DFT results

reaction Mo((CH3)3CN)2(N(CH3)2)2* → Mo((CH3)3CN)(N(CH3)2)2* + (CH3)3CN* on Mo(110) precovered with 3.4 N(CH3)2 per nm², lateral cell area: 1.75 nm² / RPBE//rev-vdW-DF2 (remark: the reactant is unbound in this method, so this means little) / intrinsic activation energy of the surface step, from the adsorbed reactant 5.35 eV
decomposition of surface-bound cyclo[C(C(CH2)(CH3))CHCHC(CH3)(O)CHCH] to adsorbed cyclo[C(C(CH)(CH3))CHCHC(CH3)(O)CHCH] and adsorbed H over Ru(10-11) / rev-vdW-DF2 (remark: this method missed its lab check) / intrinsic activation energy of the surface step, from the adsorbed reactant 0.60 eV
surface decomposition of SiClI2* to SiI2* + Cl* on the Si termination of CoSi2(111) / optB88-vdW//rev-vdW-DF2 (remark: the same calculation in rev-vdW-DF2 missed its lab check) / intrinsic activation energy of the surface step, from the adsorbed reactant 0.30 eV
N2* → 2 N* on the Si-terminated (112) surface of tetragonal MoSi2 with 9.7 preadsorbed N atoms per nm², lateral cell area: 1.24 nm² / RPBE//rev-vdW-DF2 (remark: the surface itself rearranges; the layer has a lower arrangement that the search missed; may include a further rebuilding of the surface; the reactant is unbound in this method, so this means little) / intrinsic activation energy of the surface step, from the adsorbed reactant 1.58 eV
reaction Mo(CH3NCH2)* → Mo* + CH3NCH2* on Si-terminated Mo3Si(110) / rev-vdW-DF2 (remark: this method missed its lab check) / intrinsic activation energy of the surface step, from the adsorbed reactant 1.09 eV
the reaction Ni(tmeda)Cl* → Ni(tmeda)* + Cl* on Si-terminated NiSi2(111), tmeda: tetramethylethylenediamine / r2SCAN+rVV10//rev-vdW-DF2 (remark: the same calculation in rev-vdW-DF2 missed its lab check; the barrier may be far too high, as the path may not begin at the reactant's lowest pose) / intrinsic activation energy of the surface step, from the adsorbed reactant 0.58 eV
reaction Rh(Me-amd)(CO)* → Rh(CO)* + Me-amd* on Al/Rh-terminated RhAl(110), Me-amd: N,N'-dimethylacetamidinate / RPBE//rev-vdW-DF2 / intrinsic activation energy of the surface step, from the adsorbed reactant 0.21 eV
elementary step RhH(CO)2* + * → Rh(CO)2* + H* on Rh(111) / optB88-vdW//rev-vdW-DF2 (remark: the same calculation in rev-vdW-DF2 missed its lab check) / intrinsic activation energy of the surface step, from the adsorbed reactant 0.19 eV
the reaction TiNBr* → TiN* + Br* on N/Ti-terminated TiN(100) / r2SCAN+rVV10//rev-vdW-DF2 (remark: the same calculation in rev-vdW-DF2 missed its lab check) / intrinsic activation energy of the surface step, from the adsorbed reactant 1.23 eV
cleavage of the bond between Al and the CH3CH(CH2)CH3 ligand in Al(CH3CH(CH2)CH3)Cl* yielding AlCl* and CH3CH(CH2)CH3* on Al-terminated γ-TiAl(110) / rev-vdW-DF2 (remark: this method missed its lab check) / intrinsic activation energy of the surface step, from the adsorbed reactant 0.41 eV
TaNF4(a) → TaF4(a) + N(a) step on an ε-TaN(10-11) slab terminated by N / rev-vdW-DF2 (remark: this method missed its lab check; the saddle has no imaginary mode on a rigid slab; the barrier may be too low, as DFT didn't follow the whole path) / intrinsic activation energy of the surface step, from the adsorbed reactant 1.37 eV
elementary step SiSiSi* + * → Si2* + Si* on Ir(111) / optB88-vdW//rev-vdW-DF2 (remark: the same calculation in rev-vdW-DF2 missed its lab check; an adsorbate's atoms are at most weakly bonded to each other; the barrier may be too low, as DFT didn't follow the whole path; a reactant or product has no intact minimum) / intrinsic activation energy of the surface step, from the adsorbed reactant 0.40 eV